| Crystal | Symmetry | System | Method | Refractive index at 589 nm including excitonic effects | experiment |
|---|---|---|---|---|---|
| Mg5S4Te | I-4 | - | HSE06+BSE | 2.341 | - |
| HfO2 | P42/nmc | under uniaxial strain of +2% in the [110] direction, other dimensions fixed | HSE06+BSE | 2.250 | unstrained HfO2 (phase not stated): refractive index = 1.95 (infrared) |
| Rh2O3(II)-type Ga2O3 | - | - | G0W0+BSE | 2.032 | Ga2O3 (C2/m): refractive index = 1.93 |
| ZnGa2SiN4 | I-42m | - | HSE06+BSE | 2.265 | - |
| SnSi3O8 | C2/m | - | HSE06+BSE | 1.852 | - |
| Mg3ZnSn2O8 | R-3m | - | HSE06+BSE | 2.024 | - |
| Li2BaHfO4 | I-42m | using the Li2BaTiO4 cell parameters | HSE06+BSE | 1.999 | - |
| Lu3YO6 | P3m1 | using the La3YO6 cell parameters | HSE06+BSE | 2.182 | - |
| β-Y2Si2O7 | - | - | HSE06+BSE | 1.847 | Y2Si2O7 (phase not stated): refractive index = 1.744 (at 589 nm, greatest principal value) |
| BaSrAl2Ga2O8 | P-3 | -0.5% biaxial strain parallel to (0001) | HSE06+BSE | 1.853 | - |
| Li2PbGeS4 | I-42m | - | HSE06+BSE | 3.121 | - |
| Rb4ClBr3 | Pm-3m | +1.2% [110] uniaxial strain | HSE06+BSE | 1.758 | - |
| ScAlN2 | Pmc21 | -0.75% uniaxial strain along [010] | HSE06+BSE | 2.488 | - |
| ilmenite-type ZnSiO3 | R-3 | - | G0W0+BSE | 1.802 | ZnSiO3 (amorphous): refractive index = 1.65 (at 589 nm) |
| InCdGaF6 | P312 | +3.6% biaxial strain parallel to (0001) | G0W0+BSE | 1.632 | - |
| GaAlN2 | P3m1 | +1.2% biaxial strain parallel to (10-10) | HSE06+BSE | 2.331 | - |
| TlInCd2F4Cl2 | I4mm | - | HSE06+BSE | 2.125 | - |
| BaSr3O4 | Pm-3m | +2% equibiaxial strain in (001), other strain components zero | HSE06+BSE | 2.014 | - |
| SrHOI | P63mc | -3% biaxial strain parallel to (0001) | HSE06+BSE | 2.035 | - |
| MgZn3S3Se | R3m | on the lattice of CdZn3S3Se | HSE06+BSE | 2.611 | - |
| MgZn2S3 | Pmn21 | - | HSE06+BSE | 2.432 | - |
| BaNb2O6 | P4/mmm | - | HSE06+BSE | 2.590 | - |
| CdHfN2 | I-42d | - | HSE06+BSE | 2.678 | - |
| Ga4AlBN6 | R3 | +1% [0001] uniaxial strain | HSE06+BSE | 2.316 | - |